When the reaction O-H* + ZnEt2 → O-ZnEt* + C2H6 (ZnEt2 = diethylzinc) at a full inhibitor layer of (dimethylamino)trimethylsilane (bound by SiMe3(NMe2) + H* → SiC3H9* + C2H7N; 2.5 per nm²), less one molecule per cell, on a-HfO2 (6.7 OH/nm²) (cell footprint 1.19 nm²) is calculated with HSE06-D3(BJ)//r2SCAN+rVV10 (remark: not checked against measurements; one patch of a glass that a learned potential made), the ETS − E(separated reactants) is -0.77 eV, the activation barrier from the adsorbed state is 0.36 eV, the inhibitor-induced shift in transition-state energy (inhibited minus uninhibited surface, each at its best site) is -0.32 eV, the ΔE, separated reactants → adsorbed products is -2.32 eV and the net reaction energy with reactants and products at infinite separation is -1.91 eV. When the reaction NiCp2 → C10H9Ni* + H* (by C-H scission; NiCp2 = bis(cyclopentadienyl)nickel) at a full inhibitor layer of aniline (bound by aniline → C6H6N* + ½ H2; 1.9 per nm²), less one molecule per cell, on bare Ru(0001) (1.57 nm² cell) is calculated with optB88-vdW//r2SCAN+rVV10 (remark: not checked against measurements), the ΔE, separated reactants → adsorbed products is -3.27 eV. When the reaction [C4H9S]* + MoCl5 → Cl* + [C4H9S]MoCl4 at a full inhibitor layer of butanethiol (bound by BuSH → C4H9S* + ½ H2; 6.1 per nm²), less one molecule per cell, on clean (110) facet of W (1.48 nm² surface unit cell, gas-phase pressure of 10 Pa) is calculated with transition-state theory on rev-vdW-DF2//r2SCAN+rVV10 (remark: not checked against measurements; from a constrained structure, not a true saddle; the adsorbed precursor is ionized, so this holds only at about one per cell; the reference layer relaxed to a lower form; the top may be a constrained point on the way into the layer; with estimated vibrations), the log10 of the net turnover frequency in s⁻¹ at 250 °C, neglecting competing reactions is 0.0, the log10 of the net turnover frequency in s⁻¹ at 400 °C, neglecting competing reactions is 1.9 and the log10 of the net turnover frequency in s⁻¹ at 550 °C, neglecting competing reactions is 1.5. When tricarbonyl(cycloheptatriene)molybdenum adsorbed on a full inhibitor layer of pyridine (bound by pyridine → C5H4N* + ½ H2; 4.5 per nm²), less one molecule per cell, on TiN (100), bare (1.78 nm² surface unit cell, gas-phase pressure of 10 Pa) is calculated with transition-state theory on optB88-vdW//r2SCAN+rVV10 (remark: not checked against measurements; its electronic state is in doubt; with estimated vibrations), the log10 of the equilibrium fractional coverage by the intact molecule at 250 °C, ignoring reactions is -7.7. When the reaction HfCl4 → HfCl3* + Cl* at a full inhibitor layer of (dimethylamino)trimethylsilane (bound by SiMe3(NMe2) → SiC3H9* + C2H6N*; 0.7 per nm²) on dehydrated a-SiO2 (1.4 free OH nm⁻², strained and exposed Si) (1.45 nm² surface unit cell, gas-phase pressure of 10 Pa) is calculated with transition-state theory on optB88-vdW//r2SCAN+rVV10 (remark: not checked against measurements; one patch of a glass that a learned potential made; the product can fall back, so it assumes a further step that takes 1 s; the slab has a lower form; with estimated vibrations), the log10 of the net turnover frequency in s⁻¹ at 150 °C, neglecting competing reactions is 0.6, the log10 of the net turnover frequency in s⁻¹ at 250 °C, neglecting competing reactions is -0.9 and the log10 of the net turnover frequency in s⁻¹ at 350 °C, neglecting competing reactions is -2.7.